{"compound": "ZnN6", "space_group": "C2", "system": "at 6 GPa", "method": "HSE06", "threshold energy for strong absorption (10 per micrometer) [eV]": 4.467, "R at 589 nm [%]": 12.84, "589 nm refractive index": 2.117, "absorption index k at 589 nm": 0.000, "193 nm refractive index": 2.993, "absorption index k at 193 nm": 1.428}
{"compound": "BaPt3Cu2", "space_group": "P6/mmm", "system": "-1.2% uniaxial strain along [0001]", "method": "r2SCAN+SOC", "electronic density of states near the Fermi level (within about 0.2 eV) [states/eV per atom]": 0.511, "strain energy [meV atom⁻¹]": 1.624, "uniaxial stress σ (positive in tension) [GPa]": -2.072}
{"compound": "LiCaLuF6", "space_group": "P3", "system": "+0.8% uniaxial strain along [1-100]", "method": "MACE-MPA-0 (machine-learned potential)", "V/N [Å³/atom]": 11.6}
{"compound": "TaNbAs2", "space_group": "Imm2", "system": "-1.2% biaxial strain in the (001) plane", "method": "r²SCAN", "strain energy [meV atom⁻¹]": 5.263, "mean in-plane normal stress in the tension-positive convention [GPa]": -3.965}
{"compound": "C7H7N5O2S", "space_group": "P-1", "system": "at 3 GPa", "method": "rVV10", "remark": "without LO-TO splitting", "highest optical phonon frequency at Γ [1/cm]": 3460}
{"compound": "SrTiO3", "space_group": "Amm2", "method": "HSE06", "remark": "doubtful", "directional harmonic mean hole mass ⟨1/mh*⟩⁻¹ [mₑ]": 1.103}
{"compound": "Zr2Ir2Al3Ga", "space_group": "Cm", "system": "+3% biaxial strain in the (010) plane, other dimensions held", "method": "LDA", "calculated VBM–CBM gap [eV]": 0.00}
{"compound": "Zn3Cu2O5", "space_group": "Immm", "method": "r²SCAN", "ρ_calc [g cm⁻³]": 6.660, "mean nearest-neighbour distance [Å]": 1.943, "a-axis length [Å]": 2.875, "unit-cell parameter b [Å]": 3.735, "unit-cell parameter c [Å]": 18.72, "mean distance between the Zn site and its first-shell neighbors [Å]": 2.306}
{"compound": "SiTe", "space_group": "Cmc21", "system": "-0.75% uniaxial strain along [001]", "method": "LDA", "calculated Eg^dir [eV]": 0.318}
{"compound": "TaCu3", "space_group": "P-6m2", "method": "r²SCAN", "remark": "without LO-TO splitting", "highest optical phonon frequency at Γ [1/cm]": 242}
{"compound": "WRe3P6Sb2", "space_group": "Cm", "method": "HSE06", "electronic density of states near the Fermi level (within about 0.4 eV) [states/eV per atom]": 0.234}
{"compound": "InIrLi2", "space_group": "I4/mmm", "method": "RPA@r2SCAN", "formation enthalpy [eV atom⁻¹]": -0.19}
{"compound": "CaAg2AlSe4", "space_group": "I222", "method": "LDA", "remark": "doubtful: it includes the strain energy of another functional's geometry", "formation enthalpy [eV atom⁻¹]": -0.77}
{"compound": "GdSnO", "space_group": "P4/nmm", "method": "PBEsol", "a-axis length [Å]": 3.930, "unit-cell parameter c [Å]": 7.865, "ρ_calc [g cm⁻³]": 7.981, "mean nearest-neighbour distance [Å]": 2.521}
{"compound": "Ni3In4Sn", "space_group": "P4mm", "method": "PET-OMat-S (machine-learned potential)", "remark": "without LO-TO splitting", "highest optical phonon frequency at Γ [1/cm]": 166}
{"compound": "Sr2HfBiO6", "space_group": "R3", "method": "SevenNet-l3i5 (machine-learned potential)", "V/N [Å³/atom]": 15.1}
{"compound": "InAl3N2As2", "space_group": "Cmm2", "method": "PET-OMAD-S (machine-learned potential)", "remark": "doubtful: it relaxed to a cell whose proportions differ from the given one's by over 8%; without LO-TO splitting", "highest optical phonon frequency at Γ [1/cm]": 539}
{"compound": "δ-SnAu", "space_group": "P6_3/mmc", "method": "PBEsol", "a-axis length [Å]": 4.336, "unit-cell parameter c [Å]": 5.538, "ρ_calc [g cm⁻³]": 11.63, "mean nearest-neighbour distance [Å]": 2.815, "minimum pair distance r_min around Au sites [Å]": 2.769, "expt.": "a = 4.323, c = 5.517 Å (δ), density 11.74 g/cm³ (δ, NiAs type)"}
{"compound": "Fe7InAl4", "space_group": "P-3m1", "method": "PBEsol", "electronic density of states near the Fermi level (within about 0.4 eV) [states/eV per atom]": 0.835, "spin polarization near the Fermi level [%]": -25.56, "maximum spin magnetic moment on a single atom [μ_B]": 2.213}
{"compound": "Mn2NiZnC", "space_group": "P4/mmm", "system": "spins 120° spiral", "method": "PBEsol", "remark": "doubtful", "energy difference ΔE with respect to the FM-initialised solution [meV per Mn atom]": 26.16}
{"compound": "L12 NbRu3", "system": "-1.2% uniaxial strain along [110]", "method": "PET-OMat-S (machine-learned potential)", "strain energy [meV atom⁻¹]": 2.159, "uniaxial stress σ (positive in tension) [GPa]": -3.958}
{"compound": "Pt3SSe3Te2", "space_group": "Cm", "system": "+2% biaxial strain in the (001) plane, other dimensions held", "method": "HSE06", "calculated VBM–CBM gap [eV]": 0.00}
{"compound": "Sr2AsI", "space_group": "R-3m", "method": "HSE06", "V/N [Å³/atom]": 36.3}
{"compound": "CsHg4Bi3", "space_group": "P4/mmm", "method": "PET-OMat-S (machine-learned potential)", "remark": "without LO-TO splitting", "highest optical phonon frequency at Γ [1/cm]": 91}